First-principles data

crystal; space group; theory; remark; mean altermagnetic splitting in HSE06 [eV]
Cr1 F1 O1; #31; a study of an altermagnet's splitting in HSE06 (with r2SCAN+U's k-mesh correction); -; 0.032
LuVO3 perovskite; -; a test of r2SCAN+U's magnetic order (no splitting calculated); -; 0.000
Mg1 Mn4 Se5; #82; a study of an altermagnet's splitting in HSE06 (with r2SCAN+rVV10's k-mesh correction); from a coarse k-mesh; 0.062
MoBO3; R-3c; a test of r2SCAN+U's magnetic order (no splitting calculated); -; 0.000
vanadium(III) fluoride (VF3); #227; a test of r2SCAN+U's magnetic order (no splitting calculated); -; 0.000
Co1 In1 O5 Sr2; #46; a test of r2SCAN's magnetic order (no splitting calculated); -; 0.000
Fe3 Li2 O8 Ru1; #12; a test of r2SCAN+U's magnetic order (no splitting calculated); -; 0.000
iron(II) oxide (FeO); #142; a study of an altermagnet's splitting in HSE06 (with r2SCAN+U's k-mesh correction); from a coarse k-mesh; 0.480
Cl2 Cu1 F1 Rb1; #15; a test of r2SCAN's magnetic order (no splitting calculated); -; 0.000
Mn1 O5 P1 V1; #15; a test of r2SCAN+rVV10's magnetic order (no splitting calculated); -; 0.000
Cs1 Mn1 Sb1; #129; a test of r2SCAN+rVV10's magnetic order (no splitting calculated); -; 0.000
Co2 Cs2 Te4 Zn1; #134; a study of an altermagnet's splitting in HSE06 (with r2SCAN+rVV10's k-mesh correction); from a coarse k-mesh; 0.099